- VP4O12 (space group P21): r2SCAN+U electron effective mass 27.00 electron masses